{"compound": "(110)-oriented Mo with a (2×1) superstructure of O in threefold hollows (one O per two surface Mo atoms)", "system": "reaction MoF6 → MoF5* + F*, supercell area 1.12 nm², p_gas = 10 Pa", "method": "transition-state theory on r2SCAN+rVV10", "remark": "this method missed its lab check on sticking probabilities; from a constrained structure, not a true saddle; its electronic state is in doubt; with estimated vibrations", "log10 of the backward rate constant (s⁻¹) at 250 °C": 3.2}
{"compound": "bare (111) face of copper", "system": "reaction [C7H8N]* + HfCl4 → Cl* + [C7H8N]HfCl3 at a full inhibitor layer of p-toluidine (bound by toluidine → C7H8N* + ½ H2; 4.0 per nm²), less one molecule per cell,, supercell area 1.48 nm², p_gas = 10 Pa", "method": "transition-state theory on optB88-vdW//r2SCAN+rVV10", "remark": "not checked against measurements; from a constrained structure, not a true saddle; the products lie above the transition state; the top may be a constrained point on the way into the layer; with estimated vibrations", "base-10 logarithm of the per-site net rate in s⁻¹ at 150 °C, assuming no competing reactions": -5.7, "base-10 logarithm of the per-site net rate in s⁻¹ at 250 °C, assuming no competing reactions": -1.3, "base-10 logarithm of the per-site net rate in s⁻¹ at 350 °C, assuming no competing reactions": -0.6}
{"compound": "bare (0001) face of ruthenium", "system": "reaction Ru(acac)2(CO)2 → Ru(acac)(CO)2* + acac* (Ru(acac)2(CO)2 = bis(acetylacetonato)dicarbonylruthenium) at a full inhibitor layer of acetic acid (bound by AcOH → C2H3O2* + ½ H2; 7.6 per nm²), less one molecule per cell,, supercell area 1.57 nm², p_gas = 10 Pa", "method": "transition-state theory on r2SCAN+rVV10", "remark": "not checked against measurements; a surface atom is drawn up, over an unknown barrier; from a constrained structure, not a true saddle; its electronic state is in doubt; with estimated vibrations", "log10 A (s⁻¹), reaction from the adsorbed state, 250 °C": 11.4, "log10 of the first-order rate constant for reaction of the adsorbed species, in s⁻¹, at 250 °C": -44.4}
{"compound": "pristine TiN(100)", "system": "MoO2Cl2 adsorbed on a full inhibitor layer of isopropanol (bound by iPrOH → C3H7O* + ½ H2; 5.0 per nm²), 1.78 nm² periodic slab model", "method": "r2SCAN+rVV10", "remark": "not checked against measurements; its electronic state is in doubt; the adsorbed precursor is ionized, so this holds only at about one per cell", "molecular adsorption energy, E(surface + molecule) − E(surface) − E(molecule) [eV]": -0.93}
{"compound": "amorphous HfO2 surface bearing 6.7 OH groups per nm²", "system": "reaction O-H* + Hf(MeCp)2Me(OMe) → O-Hf(MeCp)2Me* + MeOH (Hf(MeCp)2Me(OMe) = methoxo(methyl)bis(methylcyclopentadienyl)hafnium) at a full inhibitor layer of ethanol (bound by EtOH + OH* → C2H5O* + H2O; 5.9 per nm²), less one molecule per cell,, supercell area 1.19 nm², p_gas = 10 Pa", "method": "transition-state theory on rev-vdW-DF2//r2SCAN+rVV10", "remark": "not checked against measurements; a spectator ligand has slipped on or left its metal; one patch of a glass that a learned potential made; with estimated vibrations", "base-10 logarithm of the per-site net rate in s⁻¹ at 150 °C, assuming no competing reactions": -30.1, "base-10 logarithm of the per-site net rate in s⁻¹ at 250 °C, assuming no competing reactions": -25.1, "base-10 logarithm of the per-site net rate in s⁻¹ at 350 °C, assuming no competing reactions": -21.8}
{"compound": "α-cristobalite SiO2(101) surface with 4.9 Si-H groups per nm²", "system": "reaction Mo(CO)6 → Mo(CO)5* + CO, 1.63 nm² periodic slab model", "method": "rev-vdW-DF2//r2SCAN+rVV10", "remark": "not checked against measurements", "reaction energy to the adsorbed products, relative to the separated reactants [eV]": 0.94, "reaction energy between isolated reactants and isolated products [eV]": 1.04, "byproduct desorption energy, E_des [eV]": 0.11}
{"compound": "bare Pt(111)", "system": "reaction Ru(tmm)(CO)3 → Ru(tmm)(CO)2* + CO* (Ru(tmm)(CO)3 = tricarbonyl(trimethylenemethane)ruthenium) at a full inhibitor layer of 3-hexyne (bound by hexyne → C6H9* + ½ H2; 3.0 per nm²), less one molecule per cell,, 1.67 nm² cell", "method": "r2SCAN+rVV10", "remark": "not checked against measurements", "reaction energy to the adsorbed products, relative to the separated reactants [eV]": -1.65}
{"compound": "bare (110) face of tungsten", "system": "reaction [C5H14NSi]* + Si(OH)(OtBu)3 → OH* + [C5H14NSi]Si(OtBu)3* (Si(OH)(OtBu)3 = tris(tert-butoxy)(hydroxy)silane) at a full inhibitor layer of (dimethylamino)trimethylsilane (bound by SiMe3(NMe2) → SiC5H14N* + ½ H2; 2.0 per nm²), supercell area 1.48 nm², p_gas = 10 Pa", "method": "transition-state theory on r2SCAN+rVV10", "remark": "not checked against measurements; from a constrained structure, not a true saddle; the final products' energy is unknown; with estimated vibrations", "base-10 logarithm of the per-site net rate in s⁻¹ at 150 °C, assuming no competing reactions": -47.8, "base-10 logarithm of the per-site net rate in s⁻¹ at 250 °C, assuming no competing reactions": -39.5, "base-10 logarithm of the per-site net rate in s⁻¹ at 350 °C, assuming no competing reactions": -33.8}
{"compound": "disordered RuO2/Ru(0001) with 3.8 OH nm⁻², a stand-in for ruthenium's native oxide", "system": "reaction C4H9S* + H2 → BuSH + H* at a full inhibitor layer of butanethiol (bound by BuSH + OH* → C4H9S* + H2O; 3.8 per nm²), 1.57 nm² periodic slab model", "method": "rev-vdW-DF2//r2SCAN+rVV10", "remark": "r2SCAN+rVV10 missed its lab check on layers' densities and losses; a structure isn't fully relaxed; its electronic state is in doubt; one patch of a glass that a learned potential made", "activation energy Ea referenced to the adsorbed state [eV]": 1.15, "ETS − E(separated reactants) [eV]": 0.88}
{"compound": "hydroxylated monoclinic ZrO2(-111), with 4.5 bridging OH per nm²", "system": "reaction [C2H5O]* + Ru(tmm)(CO)3 → [C2H5O]Ru(tmm)(CO)2* + CO (Ru(tmm)(CO)3 = tricarbonyl(trimethylenemethane)ruthenium) at a full inhibitor layer of ethanol (bound by EtOH + OH* → C2H5O* + H2O; 4.5 per nm²), 1.33 nm² cell, gas at 10 Pa", "method": "transition-state theory on r2SCAN+rVV10", "remark": "not checked against measurements; an unconfirmed saddle; with estimated vibrations", "activation energy of the reaction from the adsorbed state, from the local Arrhenius slope at 250 °C [eV]": 2.35, "log10 of the first-order rate constant for reaction of the adsorbed species, in s⁻¹, at 250 °C": -9.5, "log10 of the backward rate constant (s⁻¹) at 250 °C": 9.1, "log10 of the reaction probability per impingement at T = 250 °C": -22.5}
{"compound": "amorphous Al2O3 with 7.2 OH per nm²", "system": "MoCl5 adsorbed on a full inhibitor layer of phenylphosphonic acid (bound by PhPO3H2 + OH* → PC6H6O3* + H2O; 3.6 per nm²), 1.11 nm² cell", "method": "transition-state theory on rev-vdW-DF2//r2SCAN+rVV10", "remark": "not checked against measurements; one patch of a glass that a learned potential made; the slab has a lower form; with estimated vibrations", "Arrhenius activation energy Ea,des for desorption of the intact molecule, T = 400 °C [eV]": 0.69, "log10 of the rate coefficient for molecular desorption in s⁻¹ at 250 °C": 9.9, "log10 of the rate coefficient for molecular desorption in s⁻¹ at 400 °C": 11.4, "log10 of the rate coefficient for molecular desorption in s⁻¹ at 550 °C": 12.3}
{"compound": "amorphous MoO3 with 4.1 OH per nm² (a model of molybdenum's native oxide)", "system": "reaction O-H* + MoO2Cl2 → O-MoO2Cl* + HCl at a full inhibitor layer of ethanol (bound by EtOH + OH* → C2H5O* + H2O; 3.4 per nm²), less one molecule per cell,, 1.46 nm² cell", "method": "ωB97M-V//r2SCAN+rVV10", "remark": "not checked against measurements; a structure isn't fully relaxed; one patch of a glass that a learned potential made", "reaction energy between isolated reactants and isolated products [eV]": -0.05}
{"compound": "a-Si3N4 with 4.3 NH2/nm² and 4.3 NH/nm²", "system": "reaction [C7H5O2]* + Hf(NMe2)4 → NMe2* + [C7H5O2]Hf(NMe2)3 (Hf(NMe2)4 = tetrakis(dimethylamido)hafnium) at a full inhibitor layer of benzoic acid (bound by PhCOOH + NH2* → C7H5O2* + NH3; 4.3 per nm²), less one molecule per cell,, supercell area 1.16 nm², p_gas = 10 Pa", "method": "transition-state theory on r2SCAN+rVV10", "remark": "not checked against measurements; from a constrained structure, not a true saddle; its edge-sharing tetrahedra may be unusually reactive; one patch of a glass that a learned potential made; the slab has a lower form; with estimated vibrations", "log10 A (s⁻¹), reaction from the adsorbed state, 250 °C": 8.6, "log10 of the first-order rate constant for reaction of the adsorbed species, in s⁻¹, at 250 °C": -32.7}
{"compound": "bare Ir(111)", "system": "tricarbonyl(trimethylenemethane)ruthenium adsorbed on a full inhibitor layer of (dimethylamino)trimethylsilane (bound by SiMe3(NMe2) → SiC5H14N* + ½ H2; 1.9 per nm²), 1.59 nm² cell", "method": "transition-state theory on optB88-vdW//r2SCAN+rVV10", "remark": "not checked against measurements; it binds more strongly between the inhibitors; rates may be too high at low temperature; with estimated vibrations", "Arrhenius activation energy Ea,des for desorption of the intact molecule, T = 250 °C [eV]": 0.66, "log10 of the rate coefficient for molecular desorption in s⁻¹ at 150 °C": 9.7, "log10 of the rate coefficient for molecular desorption in s⁻¹ at 250 °C": 11.2, "log10 of the rate coefficient for molecular desorption in s⁻¹ at 350 °C": 12.2}
{"compound": "bare (0001) face of cobalt", "system": "reaction MoCl5 → MoCl4* + Cl* at a full inhibitor layer of ethanol (bound by EtOH → C2H5O* + ½ H2; 5.4 per nm²), 1.47 nm² periodic slab model", "method": "r2SCAN+rVV10", "remark": "not checked against measurements; a product has no bond to the surface, and might desorb", "reaction energy to the adsorbed products, relative to the separated reactants [eV]": -2.17}
{"compound": "wurtzite-type CoO(0001) surface with a bridging OH coverage of 5.7 nm⁻² (model of the native oxide of Co)", "system": "reaction C2H5O* + H2O → EtOH + OH* at a full inhibitor layer of ethanol (bound by EtOH + OH* → C2H5O* + H2O; 5.7 per nm²), 1.40 nm² periodic slab model", "method": "HSE06-D3(BJ)//r2SCAN+rVV10", "remark": "r2SCAN+rVV10 missed its lab check on layers' densities and losses; includes a rearrangement of the surface; the reference surface relaxed to a lower form", "activation energy Ea referenced to the adsorbed state [eV]": 0.62}